DFT results

| formula | case | functional | remark | result |
|---|---|---|---|---|
| the aqueous cleavage of the Si-Si bond of Si(OH)3-Si(SiH3)(GeH3)2 (a cluster model of SiGe) by HF | 3 further explicit waters, etchant at 1 mol/L, associative path | ωB97M-V/SMD//B3LYP-D4 | this method missed its lab check | electronic energy of the post-reaction complex with respect to the separated reactants -159.8 kJ mol⁻¹ |
| Be/Si co-doped zinc-blende AlN (4.17% Be and 4.17% Si, as fractions of cation sites) | stress-free, one quasi-random Al44Be2Si2N48 cell | LDA | not checked against measurements | cell parameter a 4.319 Å |
| Zn interstitial in a-Na2Si2O5 | charge +2, Fermi level at mid-gap, mean over cells' lowest sites | r²SCAN+rVV10 on r²SCAN geometries | not checked against measurements; a learned potential made the glass | formation energy in the Zn-rich limit (bulk Zn reference) 0.05 eV; E_sol (ref. free Zn atom) -1.63 eV |
| SiO2(101) surface (α-cristobalite) bearing 4.9 OH/nm² as single silanols | reaction O-H* + Cr(acac)3 → O-Cr(acac)2* + Hacac (first ligand exchange), 1.63 nm² cell | r²SCAN+rVV10 | - | d_Cr-O (new bond, final state) 1.87 Å |
| amorphous multicomponent oxide with In, Ga and Zn cations in a mole ratio of 5:1:6 | In atom (with a share of the trapped electrons; neighbours O at 2.14, 2.21 and 2.25 Å; nearest metal Zn at 2.72 Å; 1.44 Å from the defect) at an O vacancy with one H 2.1 Å away (charge -1; as H on metal; the missing O was bonded to 2 In and 2 Zn; the metals nearest to the vacant site are In at 1.4 Å, Zn at 2.2 Å, Zn at 2.6 Å, Zn at 2.7 Å and In at 2.7 Å) | r²SCAN ΔSCF | not checked against measurements; a learned potential made the glass; the structure isn't a minimum in HSE06; it may ionize in a larger cell; metals trap two of the electrons, and in HSE06 such forms are almost never as stable as charge +1; without the cell's charged background, about 0.2 eV higher per unit of positive charge | In 3d binding energy relative to the average for indium in the defect-free film -0.46 eV |
| HfN(001)/Pca2_1-Hf0.5Zr0.5O2(001)/HfN(001) capacitor under short-circuit boundary conditions | 8 cation planes thick, ordered alloy, rock-salt HfN strained to fit the film, abrupt single-domain model, polarization counted from cubic fluorite | TASK on r²SCAN+rVV10 geometries | the same calculation in r2SCAN+rVV10 missed its lab check; includes any change in the interface's bonding | electron barrier with polarization pointing away from the electrode minus that with it pointing toward the electrode 1.06 eV |
| amorphous InGaZnO4 (cooled at 270 K/ps) | O atom (bonded to 1 Ga and 3 Zn; 2.98 Å from the defect) at interstitial H (charge -1; as a hydroxyl; nearest metals Zn at 2.3 Å, Zn at 2.4 Å, In at 3.0 Å, Ga at 3.0 Å and In at 3.0 Å) | r2SCAN | not checked against measurements; a learned potential made the glass; metals trap two of the electrons, and in HSE06 such forms are almost never as stable as charge +1; without the cell's charged background, about 0.2 eV higher per unit of positive charge; with the core hole its sign may differ | O 1s BE shift (initial state only) vs. mean O BE of the defect-free film -0.21 eV; ΔEB(O 1s, initial state) with respect to the same site in the defect-free cell -0.12 eV |
| In-Ga-O in the amorphous phase (In:Ga at. ratio 2:1) | O atom (bonded to 2 In and 1 Ga; 3.19 Å from the defect) at interstitial H (charge -1; as H on metal; nearest metals In at 1.9 Å, In at 1.9 Å, Ga at 2.6 Å, In at 3.2 Å and Ga at 3.3 Å) | HSE06 on r²SCAN geometries | such values missed their lab check; a learned potential made the glass; usually not the lowest form at this charge; includes a lasting rearrangement of the glass | ¹⁷O C_Q 3.70 MHz |